First-principles data

r2SCAN+rVV10 gives TlErSe<sub>2</sub> (space group R-3m) (at 300 kelvin) a median free path (heat carriers) of 10 nm, a median speed (heat carriers) of 1.5 km/s and a median lifetime (heat carriers) of 7.4 ps.
r2SCAN and r2SCAN+rVV10 gives LiClO4·3H2O (space group P63mc) a static permittivity of 5.7.
r2SCAN+rVV10 and r2SCAN gives K<sub>4</sub>(CO<sub>3</sub>)<sub>2</sub>·3H<sub>2</sub>O (space group C2/c) an electron Frohlich coupling of 4.78, an electron polaron binding of 201 meV, an electron polaron mass of 2.3 m_e, a hole Frohlich coupling of 15.4 and a mean longitudinal polar phonon of 39 meV.
r2SCAN+SOC gives p-type conduction in CuAuAl<sub>2</sub>O<sub>4</sub> (space group P-6m2) (remark: The undoped crystal's own electrons and holes change the coefficient by 10 μV/K or more up to 10¹⁸ per cm³ at 900 K, and the second set's often at heavier doping and lower temperature too. Those values hang on the gap, and on giving electrons and holes the same relaxation time. r2SCAN usually makes a gap too narrow. HSE06 gives these bands a gap of 2.11 eV) a Seebeck coefficient at 300 K (doping 1e+18 per cm³) of 624 μV/K, a Seebeck coefficient at 300 K (doping 1e+19 per cm³) of 427 μV/K, a Seebeck coefficient at 300 K (doping 1e+20 per cm³) of 236 μV/K and a Seebeck coefficient at 300 K (doping 1e+21 per cm³) of 84 μV/K.